Simulation summary

[r²SCAN+rVV10] Cu2SiSe3 (Cmc21): density = 5.31 g/cm³, energy above competing phases = 21 meV/atom, cohesive energy = 3.87 eV/atom [experiment: Cu2SiSe3 (β, monoclinic, Cc): density = 5.15 g/cm³]
[DFT (r2SCAN)] orthorhombic Zr3As2 (Pnma, #62): density = 6.96 g/cm³, energy above competing phases = -20 meV/atom, cohesive energy = 5.76 eV/atom, states at Fermi level = 0.52 per eV per atom
[r²SCAN+rVV10] triclinic Nb6SiS14 (P1, #1): density = 4.14 g/cm³, energy above competing phases = 92 meV/atom, cohesive energy = 5.26 eV/atom
[DFT (r2SCAN)] tetragonal Ni4Cd2Ga3 (I4/mmm, #139): density = 9.10 g/cm³, energy above competing phases = 42 meV/atom, cohesive energy = 3.51 eV/atom, states at Fermi level = 0.35 per eV per atom
[r²SCAN+rVV10] triclinic MgHgGeSiAsP3 (P1, #1): density = 4.65 g/cm³, cohesive energy = 3.39 eV/atom
[DFT (r2SCAN)] hexagonal rhodium monoboride (P-6m2, #187): density = 9.10 g/cm³, energy above competing phases = 153 meV/atom, cohesive energy = 6.10 eV/atom, states at Fermi level = 0.35 per eV per atom
[r²SCAN+rVV10] orthorhombic potassium metatitanate (Cmcm, #63): density = 3.10 g/cm³, energy above competing phases = -60 meV/atom, cohesive energy = 5.25 eV/atom [experiment: density = 3.1 g/cm³]
[DFT (r2SCAN)] trigonal Nb3GaSi5 (P3_121, #152): density = 6.07 g/cm³, energy above competing phases = 26 meV/atom, cohesive energy = 5.54 eV/atom, states at Fermi level = 0.21 per eV per atom
[DFT (r2SCAN)] rhombohedral Zn5InTe6 (R3m, #160): density = 5.70 g/cm³, energy above competing phases = 34 meV/atom, cohesive energy = 2.47 eV/atom
[DFT (r2SCAN)] trigonal Ba2In2Ta2O9 (P-3m1, #164): density = 7.99 g/cm³, energy above competing phases = 80 meV/atom, cohesive energy = 6.12 eV/atom
[DFT (r2SCAN)] cubic Mg(CN)2 (P-43m, #215): density = 1.07 g/cm³, energy above competing phases = 458 meV/atom, cohesive energy = 5.45 eV/atom
[DFT (r2SCAN)] orthorhombic Lu3AlO6 (Cmc2_1, #36): density = 8.75 g/cm³, energy above competing phases = 30 meV/atom, cohesive energy = 7.07 eV/atom
[DFT (r2SCAN)] monoclinic LiTa5Os4 (C2/m, #12): density = 17.59 g/cm³, energy above competing phases = 114 meV/atom, cohesive energy = 7.65 eV/atom, states at Fermi level = 0.45 per eV per atom
[DFT (r2SCAN)] hexagonal HeLu12N6 (P-6m2, #187): density = 10.84 g/cm³, cohesive energy = 5.40 eV/atom, states at Fermi level = 0.315 per eV per atom
[DFT (r2SCAN)] Sc3Sb2N2 (P-3m1): density = 5.18 g/cm³, energy above competing phases = 142 meV/atom, cohesive energy = 5.25 eV/atom, states at Fermi level = 0.21 per eV per atom
[DFT (r2SCAN)] Sr2BN2F (Pnma): density = 3.89 g/cm³, energy above competing phases = 40 meV/atom, cohesive energy = 5.37 eV/atom [experiment: Sr2BN2F (orthorhombic): density = 3.933 g/cm³ (X-ray density)]
[DFT (r2SCAN)] cubic lithium auride (Fm-3m, #225): density = 9.40 g/cm³, energy above competing phases = 270 meV/atom, cohesive energy = 2.75 eV/atom, states at Fermi level = 0.01 per eV per atom
[DFT-PBEsol] hexagonal Sc2AsS (P6_3/mmc, #194): density = 4.37 g/cm³, energy above competing phases = 40 meV/atom, states at Fermi level = 0.45 per eV per atom
[r²SCAN+rVV10] rhombohedral SrBiSe2 (R-3m, #166): density = 6.40 g/cm³, energy above competing phases = 247 meV/atom, cohesive energy = 3.59 eV/atom, states at Fermi level = 0.57 per eV per atom
[DFT (r2SCAN)] K2(NO2)(NO3) (P1): density = 2.11 g/cm³, energy above competing phases = 17 meV/atom, cohesive energy = 3.84 eV/atom
[DFT (r2SCAN)] rhombohedral ordered Hf0.75Ti0.25N (R-3m, #166): density = 11.95 g/cm³, energy above competing phases = 43 meV/atom, cohesive energy = 7.25 eV/atom, states at Fermi level = 0.32 per eV per atom
[r²SCAN+U+rVV10] monoclinic NaNi2CoO6 (P2/m, #10): density = 4.53 g/cm³, energy above competing phases = 41 meV/atom
[r²SCAN+rVV10] tetragonal RbYTe4 (P4/nbm, #125): density = 5.38 g/cm³, energy above competing phases = -4 meV/atom, cohesive energy = 3.62 eV/atom
[r²SCAN+rVV10] antiperovskite La3SnC: density = 6.46 g/cm³, energy above competing phases = -22 meV/atom, cohesive energy = 5.40 eV/atom, states at Fermi level = 0.48 per eV per atom
[DFT (r2SCAN)] NaMgTaIr (P4/nmm): density = 8.30 g/cm³, energy above competing phases = 54 meV/atom, cohesive energy = 4.80 eV/atom, states at Fermi level = 0.41 per eV per atom
[DFT (r2SCAN)] rhombohedral neodymium oxide (R-3c, #167): density = 6.69 g/cm³, energy above competing phases = 48 meV/atom [experiment: Nd2O3 (P-3m1): density = 7.2 g/cm³]
[DFT (r2SCAN)] monoclinic Ca3GdAgPd11O16 (Cm, #8): density = 7.70 g/cm³, energy above competing phases = 28 meV/atom, cohesive energy = 4.60 eV/atom
[DFT (r2SCAN)] tetragonal Hf3Si3As2Te (P4/nmm, #129): density = 8.53 g/cm³, energy above competing phases = 14 meV/atom, cohesive energy = 5.33 eV/atom, states at Fermi level = 0.26 per eV per atom
[DFT (r2SCAN)] orthorhombic Ba2RhHO2 (Immm, #71): density = 6.75 g/cm³, energy above competing phases = 148 meV/atom, cohesive energy = 4.67 eV/atom, states at Fermi level = 0.52 per eV per atom
[DFT (r2SCAN)] cubic Mg8IrAu7Sn8 (F-43m, #216): density = 8.53 g/cm³, energy above competing phases = -3 meV/atom, cohesive energy = 3.42 eV/atom, states at Fermi level = 0.34 per eV per atom
[DFT (LDA)] ZrIrZn (Cmcm): density = 12.04 g/cm³, energy above competing phases = 112 meV/atom, states at Fermi level = 0.31 per eV per atom
[r²SCAN+rVV10] cubic ordered Mg0.75Hg0.25Se (P-43m, #215): density = 4.58 g/cm³, energy above competing phases = 31 meV/atom, cohesive energy = 3.26 eV/atom